- InAl$_2$P$_2$As in I$\bar{4}$m2, #119: PBEsol lowest optical phonon frequency at Γ (imaginary shown as negative) 78.49 cm-1
- Fe$_2$CoPt in Pmmm, #47: EAM (force field) G$_H$ 40.33 GPa, Young's modulus E in the Hill approximation 112.1 GPa, Poisson's ratio from the Hill-averaged bulk and shear moduli 0.390, longitudinal wave speed c$_L$ in a polycrystal 4.192 km s⁻¹, polycrystalline transverse sound velocity 1.781 km s⁻¹, Debye temperature Θ$_D$ from the average sound velocity 262.2 K
- TiSi2O6 in C222, P2 order with 33% unlike pairs: MACE-MPA-0 (machine-learned potential) V/N 15.9 A^3/atom
- ordered InP$_{0.5}$As$_{0.5}$ in P$\bar{4}$m2, #115, ε_[100] = +2%, uniaxial: PBE+D3 V/N 28.0 A^3/atom